DFT results

Task: estimate the r²SCAN result for cubic Al1 B1 F6 (Fm-3m, cubic).
Answer: calculated band gap 8.33 eV

Task: estimate the r²SCAN result for monoclinic Au4 Hf3 Sn4 (Cm, monoclinic).
Answer: calculated band gap 0.34 eV

Task: estimate the r²SCAN result for HfNiP (Pnma).
Answer: calculated band gap 0.00 eV

Q: What does HSE give for Li3N (Pm-3m)?
A: The calculated band gap is 1.72 eV.
When Li3N (P6/mmm) is measured, the band gap is 2.2 eV (300 K).

Q: What does DD-r²SCANH with spin-orbit coupling give for monoclinic Ir1 Si1 Te1 (C2/c, monoclinic)?
A: The calculated band gap is 1.31 eV.

Q: What does HSE give for trigonal Mg1 N3 Sc1 Zr1 (P3112, trigonal)?
A: The calculated band gap is 1.58 eV.

Q: What does HSE give for ScRhO3 (R32)?
A: The calculated band gap is 3.10 eV.

Q: What does HSE give for Os4PoTe7 (R3)?
A: The calculated band gap is 0.42 eV.

Q: What does HSE give for CaFe2Al8Si2 (Cmcm)?
A: The calculated band gap is 0.00 eV.

Task: estimate the r²SCAN+rVV10 result for Cu2HgSnTe2Se2 (C2).
Answer: calculated band gap 0.00 eV

Task: estimate the HSE result for Sr5O4(O2) (C2/m).
Answer: calculated band gap 4.81 eV

Q: What does HSE give for orthorhombic Al1 O5 V1 Zn1 (Pnnm, orthorhombic)?
A: The calculated band gap is 3.61 eV.

Task: estimate the HSE result for tetragonal Cu1 Na2 S4 Sb1 (I-4, tetragonal).
Answer: calculated band gap 2.12 eV

Task: estimate the r²SCAN+U result for monoclinic Li3 Mn1 O6 Sc1 Ti1 (C2, monoclinic).
Answer: calculated band gap 2.28 eV

Q: What does HSE give for triclinic H8Si9C4O15F6 (P1, triclinic)?
A: The calculated band gap is 5.56 eV.

Q: What does an optimally tuned hybrid with spin-orbit coupling give for orthorhombic Cu1 Hf1 Rb1 S2 Se1 (Cmcm, orthorhombic)?
A: The calculated band gap is 1.74 eV.

Task: estimate the HSE result for orthorhombic Mg1 N3 Sr1 Ta1 (Cmcm, orthorhombic).
Answer: calculated band gap 2.39 eV

Task: estimate the HSE result for rhombohedral Ca3 Co1 Na1 O6 (R-3c, rhombohedral).
Answer: calculated band gap 1.85 eV

Q: What does HSE give for Ba2FeS4 (P-1)?
A: The calculated band gap is 2.35 eV.

Q: What does r²SCAN+U give for Rb2CoAs2O7 (P-421m)?
A: The calculated band gap is 3.01 eV.

Task: estimate the r²SCAN+rVV10 result for trigonal Ga3 In16 Sb25 (P3m1, trigonal) (non-spin-polarized).
Answer: calculated band gap 0.00 eV

Task: estimate the HSE result for triclinic Ag1 Cl4 Nd1 (P-1, triclinic) (remark: 4f levels left out).
Answer: calculated band gap 4.79 eV

Q: What does HSE give for Tl2Sr12Zn25O39 (P1) (no spin)?
A: The calculated band gap is 2.39 eV.

Q: What does HSE06+D3 give for trigonal Be1 C2 Mg1 Si1 (P3m1, trigonal)?
A: The calculated band gap is 2.20 eV.